Computed values

Formula	Case	Method	Remark	Coverage-induced change in adsorption energy from the clean surface (positive if weaker) [eV]
Ni(iPr-amd)2 adsorbed on Al/Ni-terminated NiAl(110) precovered with 21.9 Ni per nm²	1.64 nm² cell, iPr-amd: N,N'-diisopropylacetamidinate	optB88-vdW//rev-vdW-DF2	the same calculation in rev-vdW-DF2 missed its lab check on clean surfaces; it binds differently on the clean surface	-1.57
further H atom added to Ru(0001) with an existing H coverage of 5.0 atoms nm⁻²	1.59 nm² cell	optB88-vdW//rev-vdW-DF2	the same calculation in rev-vdW-DF2 missed its lab check on clean surfaces; the clean surface's cell may differ in width	0.03
Mo(CH2CHCH2)Cp(CO)2 adsorbed on Mo(110) precovered with 4.6 NH per nm²	1.75 nm² cell	r2SCAN+rVV10//rev-vdW-DF2	the same calculation in rev-vdW-DF2 missed its lab check on clean surfaces; it may split as it lands	0.49
CoCp adsorbed on Si-terminated CoSi2(111) precovered with 2.0 Co(Cp) per nm²	1.49 nm² cell	r2SCAN+rVV10//rev-vdW-DF2	the same calculation in rev-vdW-DF2 missed its lab check on clean surfaces; the clean surface's cell may differ in width	0.63